First-principles data

At the r2SCAN+rVV10 level, Ag at the coincidence interface of Cu(111) with two sheets of 2H-MoS2 (most stable site, one solute atom per 1.04 nm², matched at 19:12 surface cells, rotated by 6.6°, MoS2 strained by -0.2% and -0.2%) (remark: an idealized interface, with no sites tried inside the MoS2) shows a shortest Ag-Cu distance from the solute of 2.55 Å, a shortest Ag-S distance from the solute of 2.76 Å, a Bader charge of the Ag solute of -0.05 e, a Hirshfeld magnetic moment of the Ag solute of 0.00 μB and a Voronoi volume of the Ag solute of 13.6 Å³.